Computed values

Compound & Space group & System & Theory & Remark & Result \\
\hline
the reaction MoH2(Cp)* → MoH(Cp)* + H* on Si-terminated tetragonal MoSi2(112) & - & - & r2SCAN+rVV10//rev-vdW-DF2 & the same calculation in rev-vdW-DF2 missed its lab check & barrier height from the adsorbed reactant to the transition state 0.02 eV \\
gas-phase reaction Ti(MeCp)(OMe)3 → Ti(MeCp)(OMe)2 + OMe & - & - & CCSD(T)//PBE0-D3(BJ) & not checked against measurements & enthalpy of bond dissociation at 298 K 367.4 kJ mol⁻¹ \\
OH- and H-passivated Si(100)-2×1 (one of each per dimer, OH lining one side of the row and H the other) & - & N atom (in C12H33HfN4; bonded to 2 C and Hf; accepting an H bond from O; one of 3 alike) of reacted Hf(NEtMe)4 (turned into C12H33HfN4 (with H from the slab, on O)), adsorption density 0.42 nm⁻² & r2SCAN ΔSCF on r2SCAN+rVV10 geometries & its lab check passed, but had no case like this; other products may be lower & N 1s binding energy (referenced to the vacuum level of the adsorbate-free surface, calibrated to one measured line) 402.04 eV \\
hydrogen abstraction from CH$_3$OH* by acac*, yielding CH$_3$O* and Hacac*, on Ru(10$\bar{1}$1) & - & Hacac: acetylacetone (enol), acac: acetylacetonate & harmonic transition-state theory on RPBE//rev-vdW-DF2 & - & lg(k$_f$/s⁻¹) at 200 °C, site-normalised, unit coverages 7.0; lg(k$_f$/s⁻¹) at 300 °C, site-normalised, unit coverages 7.9; lg(k$_f$/s⁻¹) at 400 °C, site-normalised, unit coverages 8.6; log10 of the reverse rate constant in s⁻¹ at 300 °C, per site at unit coverages 8.8 \\
gas-phase dissociation AcOtBu → (CH3)3COC(O)CH2 + H & - & parent molecule: tert-butyl acetate & B2GP-PLYP-D3(BJ)//ωB97X-D3(BJ) & not checked against measurements & BDE(0 K) 4.11 eV \\
gas-phase reaction Zr(NMe2)3(dmp) → Zr(NMe2)3 + dmp & - & dmp: 3-dimethylaminopropyl & a collision-limit estimate on PBE0-D3(BJ) & not checked against measurements & upper limit of log10 k∞ (k∞ in s⁻¹) at 200 °C -14.1; upper limit of log10 k∞ (k∞ in s⁻¹) at 300 °C -7.9; upper limit of log10 k∞ (k∞ in s⁻¹) at 400 °C -3.6 \\
amorphous SiO2 with 4.1 OH per nm² & - & reaction [CO2]H* + RuO4 → [CO2]ORuO2(OH)* at a full inhibitor layer of HCOOH (bound by HCOOH + OH* → CHO2* + H2O; 4.1 per nm²), less one molecule per cell,, 1.45 nm² cell & r2SCAN+rVV10 & not checked against measurements; one patch of a glass that a learned potential made; the reference layer relaxed to a lower form; the slab has a lower form & apparent activation energy relative to the separated reactants 0.19 eV; ΔE‡ (from the adsorbed state) 0.91 eV; ΔE$_r$ for forming the adsorbed products from the non-interacting reactants -1.84 eV \\
bixbyite diindium trioxide & #206 & Na in an interstitial position (Na$_{i}$) & HSE06 + a hydrogenic model with r2SCAN's band mass & a lower state may be missing; the host's gap may be too narrow; this method missed its lab check & charge-state transition level (0/+1) referenced to the VBM 2.58 eV; charge-state transition level (0/+1) under the CBM 0.03 eV \\
amorphous multicomponent oxide with In, Ga and Zn cations in a mole ratio of 1:1:2 & - & In atom (bonded to 5 O at 2.07 to 2.26 Å), defect-free, melt-quenched sample 6 & r²SCAN & such values missed their lab check, which had only other elements; a learned potential made the glass & C_Q(¹¹⁵In) 221 MHz; quadrupolar asymmetry parameter η$_Q$ 0.31 \\
ordered Hf$_{0.5}$Zr$_{0.5}$O$_2$ & #7 & Hf-site Ge (Ge$_{Hf}$), polar orthorhombic phase, alternating Hf/Zr (001) layers, charge state -2 & r²SCAN & - & Bader partial charge q on one zirconium atom lying 4.0 Å from the defect center 2.66 e \\
otherwise H-saturated Si(110) & - & reaction Ge2H5* → GeH* + GeH4(g) (elimination from an adsorbed fragment; the group's GeH3 leaves with one of its own H atoms) at two bonded surface atoms (Ge-Ge2H5 and Ge-H), lateral cell area of 1.25 nm² & r2SCAN+rVV10 & the saddle covers only part of the step & R(Ge-H) in the transition-state geometry, new bond 2.00 Å; TS bond length of the Ge–Ge bond that is cleaved 2.71 Å; d(Ge–H) at the TS (bond cleaved) 1.59 Å; lower limit of the transition-state imaginary frequency 430 cm^-1 \\
gas-phase dissociative electron attachment e⁻ + InMe(PH3) → InMe⁻ + PH3 & - & - & CCSD(T)//ωB97X-D3(BJ) & not checked against measurements & thermochemical threshold at 0 K -0.03 eV \\
Si dangling bond (backed by two Si and one Ge) with added F near the interface of HfO2/SiO2 on Si0.5Ge0.5(001) strained to Si & - & Si$_{0.5}$Ge$_{0.5}$ side, 0.6 Å from interface 1, i.e. the upper (001) face of Si$_{0.5}$Ge$_{0.5}$ meeting SiO$_2$ & r²SCAN & one site in one model; the site was built around H, so may be tight; a lower structure may be missing; not checked against measurements & E$_{bind}$ of F (isolated-atom reference, positive = stable against loss of the atom), same charge 0 with and without the atom 5.79 eV; E$_b$ vs. free F atom (E$_F$ = E$_V$ of Si$_{0.5}$Ge$_{0.5}$, positive when bound) 5.79 eV; energy released on binding a free F atom with the Fermi level in the middle of the Si$_{0.5}$Ge$_{0.5}$ band gap 5.68 eV; binding energy relative to an isolated F atom with the Fermi level at the conduction band minimum of Si$_{0.5}$Ge$_{0.5}$ (positive = bound) 5.47 eV \\
IrAl & Pm-3m & P trapped at a vacancy of Ir & r2SCAN+rVV10 on rescaled r2SCAN geometries & not checked against measurements; the real crystal is probably full of vacancies, unlike this ideal one; the small cell strains the interstitial, raising its energy & log₁₀ c$_v$ for 50% P trapping at 100 °C (c$_v$ in vacancies per host atom) -55.1; log₁₀ c$_v$ for 50% P trapping at 400 °C (c$_v$ in vacancies per host atom) -30.6; log₁₀ c$_v$ for 50% P trapping at 800 °C (c$_v$ in vacancies per host atom) -19.3 \\
O at an interstitial site in amorphous In-Ga oxide (In:Ga = 1:5 at. ratio) & - & at a site where it rests at charge 0 as a peroxide ion, with O bonded to Ga at 1.94 Å, Ga at 1.95 Å, and O bonded to Ga at 1.94 Å, Fermi level at the conduction band minimum, against ½O2 & HISS & a learned potential made the glass; not checked against measurements, and a related check on crystals missed; a single hole may be bound too weakly; one site in one model & formation energy in charge state -1 0.12 eV \\
TiSi(210) surface reaction CH$_2$CHC* → CHCHC* + H* (Si-terminated slab, cell edges b < c < a) & - & - & RPBE//rev-vdW-DF2 & not checked against measurements & energy change of the surface reaction, each species adsorbed on its own 0.37 eV \\
low-density non-crystalline InGaZnO$_4$ (mass density 4.75 g/cm³) & - & Ga atom (bonded to 4 O at 1.82 to 1.85 Å), defect-free, melt-quenched sample 6 & HSE06 on r2SCAN geometries & such values missed their lab check; a learned potential made the glass & C_Q(⁷¹Ga) 10.4 MHz \\
initially bare TiN(100), after replacing 1.4 N per nm² by 3 F each & - & reaction N(surface) + 3/2 F2(g) → 3 F(surface) + 1/2 N2(g), 0.71 nm² cell & RPBE//r2SCAN+rVV10 & not checked against measurements & average reaction energy from zero to this coverage -9.97 eV \\
CH3I adsorbed on Co(0001) & - & - & rev-vdW-DF2 & this method missed its lab check & adsorption energy ΔE$_{ads}$ (exothermic negative) -0.95 eV; formation energy taking CH$_4$(g), HI(g) and H$_2$(g) as reference states -0.29 eV \\
antipolar orthorhombic (Pbca) ZrO2 with Si on 3.12% of the cation sites and uncompensated vacancies on 1.56% of the O sites & - & stress-free, one quasi-random Zr31SiO63 cell & r²SCAN & not checked against measurements & pseudocubic lattice parameter, shortest axis 5.040 Å; middle pseudocubic lattice parameter 5.109 Å; max(a$_{pc}$, b$_{pc}$, c$_{pc}$) 5.276 Å \\
yttrium-doped Ga$_{0.75}$Sc$_{0.25}$N, hexagonal BN-like polymorph with planarity enforced, 4.17% cation-site doping & - & no applied stress, one SQS realization with cell contents Ga$_{34}$Sc$_{12}$Y$_2$N$_{48}$ & PBEsol & not checked against measurements & a-axis lattice constant 3.446 Å; c-axis lattice parameter 4.582 Å \\
formation of 2 H* from surface-bound H$_2$ on the (110) facet of Mo with N(CH$_3$)$_2$ already adsorbed at an areal density of 4.5 nm⁻² & - & lateral cell area: 1.12 nm² & harmonic transition-state theory on r2SCAN+rVV10//rev-vdW-DF2 & the same calculation in rev-vdW-DF2 missed its lab check on clean surfaces' barriers; the layer rearranges into a higher form than its reference, and a lower one may exist; no saddle, as the path falls straight to the products & log10 of the reverse rate constant in s⁻¹ at 300 °C, per site at unit coverages 1.1; log10 of the reactive sticking probability at 300 °C, assuming no blocking by the layer -0.2 \\
perovskite-phase BaSnO$_3$ & - & film with -2% biaxial strain in the (111) plane, C2/c symmetry, pseudocubic frame with a ≤ b ≤ c, single-domain state at constant strain and 0 K & LDA & not checked against measurements; its symmetry isn't settled & lowest principal static dielectric constant 17.4; intermediate principal static relative permittivity 17.9; ε$_{static}$ (largest eigenvalue) 19.6 \\
gas-phase reaction AlMeCl2 + H2O → AlMeCl(OH) + HCl & - & - & r2SCAN-D4//PBE0-D3(BJ) & not checked against measurements & enthalpy of reaction at 298 K 18.0 kJ mol⁻¹ \\